formula & space group & system & method & remark & result \\
\hline
Re at the coincidence-site interface formed by Mo(110) and wurtzite-type AlN(000-1) with N termination & - & one impurity atom per 0.84 nm², near-coincidence match of 6:5 surface cells, in-plane rotation 19.5°, misfit accommodated by straining AlN 1.4% and -0.6% & RPBE & not checked against measurements; an idealized interface, with no sites tried inside the AlN & segregation energy from a substitutional site in bulk Mo (negative if bound) (most stable site) -0.07 eV \\
InP & F-43m & ordered alloy formed by replacing 1 out of every 8 P atoms with N, charge-neutral In8P7N cell with F-43m symmetry, under [111] uniaxial tensile stress, remaining stresses zero & RPBE & the structure may change to another form before the highest stress & true tensile stress (at 8.4% tensile strain) 4.88 GPa; true tensile stress (at 10.9% tensile strain) 5.68 GPa; true tensile stress (at 13.4% tensile strain) 6.59 GPa; true tensile stress (at 15.9% tensile strain) 7.19 GPa; true tensile stress (at 17% tensile strain) 7.30 GPa; true tensile stress (at 18.4% tensile strain) 7.15 GPa \\
the reaction Si3H8* → SiH3SiHSiH3* + H* on Si-terminated tetragonal MoSi2(112) precovered with 5.6 I per nm² & - & 1.24 nm² cell & harmonic transition-state theory on rev-vdW-DF2 & this method missed its lab check on clean surfaces' barriers; the surface itself rearranges; the layer rearranges into a higher form than its reference, and a lower one may exist; the barrier may be far too high, as the path may not begin at the reactant's lowest pose; the search may have missed a lower arrangement of the layer & log10 of the backward rate constant in s⁻¹ (300 °C, per site at unit coverages) 2.9 \\
alpha-Al2O3 & - & vanadium at the Al position, charge +1, spin 1/2, about C1 symmetry, nucleus: Al with 6 O at 1.85 to 1.96 Å, 3.28 Å from the atom with the most spin & DD-PBE0 on HSE06 geometries & the sign means little, as η is near 1 & quadrupole coupling eQVzz/h of ²⁷Al -1.47 MHz \\
the aqueous reaction HOCl + SiH2(OH)(SiH3) → HCl + SiH2(OH)(OSiH3) & - & undissociated molecules at 1 mol/L in pure water, no explicit solvent & ωB97M-V/C-PCM//B3LYP-D4 & checked against only a few measurements & Gibbs energy of reaction at 25 °C -457.2 kJ/mol \\
Ni at the Σ17 (410)[001] symmetric tilt grain boundary in fcc Cu & - & one solute atom per 0.79 nm² & DFT-PBEsol & only its sign in r2SCAN was checked against measurements & Rice-Wang change in the work of separation per solute atom (negative if embrittling) (solute at its most stable site on either fracture surface) 0.00 eV \\
gaseous SeCl(NEt2) & - & name: chloro(diethylamido)selenium & binary-encounter-Bethe (BEB) theory on G0W0 levels//ωB97X-D3(BJ) & not checked against measurements & total electron-impact ionization cross section at 10 eV 0.373 Å²; total electron-impact ionization cross section at 12 eV 1.21 Å²; total electron-impact ionization cross section at 15 eV 3.71 Å²; total electron-impact ionization cross section at 20 eV 8.72 Å²; total electron-impact ionization cross section at 30 eV 15.8 Å²; total electron-impact ionization cross section at 50 eV 21.2 Å² \\
the gas-phase abstraction Zr(N(CH3)2)4 + CH3 → Zr(CH3NCH2)(N(CH3)2)3 + CH4 & - & - & ωB97X-D3(BJ) & - & C-H distance (reacting bond in the first reactant) 1.10 Å; C-H Mayer bond order (reacting bond in the first reactant) 0.95; Hirshfeld charge on the Zr in the first reactant 0.67 e; Hirshfeld charge on the C at the reaction site in the first reactant -0.07 e \\
Nb & Im-3m & B_i at the pure screw dislocation, b = (1/2)⟨111⟩,, dislocation with b = 1/2⟨111⟩ lying along ⟨111⟩, defect–image distance 8.5 Å along the line & RPBE on PBEsol geometries & the same calculation in r2SCAN missed its lab check in other metals & binding energy to the dislocation (positive if they attract) 0.51 eV \\
unsupported ultrathin film of rutile-phase GeO2 (P42/mnm) consisting of 6 cation planes parallel to (101) & - & 2×1 cell, 1 × (O → 2 Cl) on each face, 46 Å² cell & r2SCAN on r2SCAN+rVV10 geometries & not checked against measurements & surface energy (mean of both faces, relative to the crystal and free HCl and H2O at 0 K) 1.30 J/m²; energy relative to the bulk rutile (P42/mnm) phase and free HCl and H2O at 0 K 312.2 meV per cation; energy change from the bare film (per O replaced by 2 Cl, taking up HCl and giving off H2O, negative if favorable) -1.434 eV; magnitude of the difference between its faces' vacuum levels 0.05 eV \\
Mo(NH2)Br3* + H* → Mo(NH2)Br2* + HBr* on the Mo/N-terminated β-Mo2N(001) surface & - & - & harmonic transition-state theory on RPBE//rev-vdW-DF2 & the path's real top is probably higher; only an estimate, as no saddle converged & log10 of the forward rate constant in s⁻¹ (200 °C, per site at unit coverages) -13.9; log10 of the forward rate constant in s⁻¹ (300 °C, per site at unit coverages) -9.4; log10 of the forward rate constant in s⁻¹ (400 °C, per site at unit coverages) -6.2; log10 of the backward rate constant in s⁻¹ (300 °C, per site at unit coverages) 9.2 \\
atomic H adsorbed on Al-terminated θ-CuAl2(001) precovered with 21.9 H per nm² & - & 1.46 nm² cell & r2SCAN+rVV10//rev-vdW-DF2 & the same calculation in rev-vdW-DF2 missed its lab check on clean surfaces; the surface itself rearranges & formation energy (against H2(g)) 0.12 eV; change in adsorption energy from the clean surface (positive if weaker) 0.20 eV \\
rutile SnO2 & P42/mnm & Ga on Sn's site, net spin 2 μB at charge +1 and 1 μB at charge 0, in a metastable form at charge 0 & DD-r2SCAN & such values missed their lab check & vertical emission energy if radiative (electron capture at charge +1) 1.49 eV; vertical photoionization energy (hole release from charge +1) 2.50 eV \\
sixfold-coordinated site on GaF3(01-12) & - & reaction Ga* + 3 F* + CH3OH(g) → Ga vacancy + GaF2(OCH3)(g) + HF(g) at a top Ga atom (originally bonded to 6 F), surface area of 2.01 nm² per cell & HSE06-D3(BJ)//r2SCAN+rVV10 & r2SCAN+rVV10 missed its lab check on which materials etch & overall reaction energy per atom removed 4.31 eV \\
Ga3AlP4 & P-43m & As_Ga, ordered phase of the alloy & G0W0@r2SCAN + r2SCAN relaxation energies & not converged with the cell's size; not checked against measurements & transition level above valence band (+2/+1) 0.90 eV; transition level above valence band (+1/0) 1.31 eV \\
O vacancy whose neighbors include 2 N in place of 2 O, near the interface of a-HfO2 on a-In2O3 & - & 5.4 Å into the a-HfO2 from interface 1 & TASK & one site in one model; shallow levels aren't counted; involves a charge at which two N have bonded as N2 or its anion; the defect moves or rebonds away from this site; a nearby site is lower; a lower state of another sort isn't counted; includes a wider rearrangement of the stack; its depth differs with its charge & stable charge with the Fermi level at the VBM of amorphous In2O3 6 e \\